{"formula": "monoclinic Mg4Pd6SbAs", "sg": "C2/m, #12", "xc": "LDA", "remark": "doubtful: it includes the strain energy of another functional's geometry", "excess enthalpy over a mechanical mixture of P-3m1 Mg2Pd3Sb and P-3m1 Mg2Pd3As [meV per atom]": 0.608}